According to r2SCAN meta-GGA, crystalline CuMo deposited on a-ZrO2 (remark: a learned potential made the glass) has a vacuum work function of the electrode cleaved from the insulator of 4.256 eV and a work of separation W_sep without relaxation of 2.307 J/m2. At the r2SCAN+rVV10 level, P4/mbm Nb3B2(100) on F-43m ZnTe(110) shows a shortest interfacial contact distance of 2.09 Å and an interface dipole of -0.17 eV. According to r2SCAN+rVV10, Sr(001) bonded to SnO(001) (remark: this method failed its lab check) has an ideal work of separation (W_sep) of 0.50 J/m2, an effective work of adhesion min(W_sep, 2γ_metal) of 0.50 J/m2 and a contact angle of 78 deg. At the r2SCAN with HSE06 band edges level, FeGe on AlGaN2(10-10) (remark: this method failed its lab check) shows a φ_Bn of 1.63 eV and a φ_Bp of 2.55 eV. At the a dielectric-dependent hybrid + spin-orbit coupling level, the interface of SrGeO3 with La0.5Bi0.5GaO3, pseudomorphic on SrTiO3(001) (remark: this method failed a lab check: barrier for electrons) shows a CBO (La0.5Bi0.5GaO3 − SrGeO3) of 2.453 eV. At the r2SCAN meta-GGA level, Sn in place of Si at the interface of CoSi2(111) on Si(111), type B (0.65×10¹⁴ per cm²) (remark: the contact is strongly strained; an idealized interface; this method failed its lab check) shows a segregation energy from bulk Si of -0.32 eV and an impurity segregation energy (interface minus bulk CoSi2) of -1.14 eV. According to r2SCAN+rVV10, trigonal CaI2(0001) grown on rhombohedral Bi2Te3(0001) has a separation work of 0.21 J/m2, a shortest interfacial contact distance of 4.20 Å and an interface dipole of -0.12 eV. According to r2SCAN meta-GGA, PdGa/InAlAs2(001) has an areal energy density of the interface of 1.05 J/m2. According to r2SCAN+rVV10, B2 HoRh(110) grown on tetragonal SnO2(110) has a shortest interfacial contact distance of 2.00 Å and an interface dipole of -2.04 eV. At the r2SCAN+rVV10 level, P63mc ZnS(0001)A [4H polytype] on R-3m Sb2Te3(0001) shows a separation work of 0.33 J/m2, a shortest interfacial contact distance of 2.55 Å and an interface dipole of 0.23 eV. At the r2SCAN+rVV10 level, Al(001) bonded to CoSi2(111) shows an interlayer distance at the interface of 1.92 Å. According to r2SCAN+rVV10, P-3m1 La2O2S(01-11) on Pmn21 Cu2CdGeS4(010) has a separation work of 0.47 J/m2, a shortest interfacial contact distance of 2.02 Å and an interface dipole of -0.82 eV.